DFT results

Compound & Symmetry & Functional & E$_{form}$ [eV atom⁻¹] \\
\hline
CaCo2SiGa & I4mm & r²SCAN+rVV10 & -0.39 \\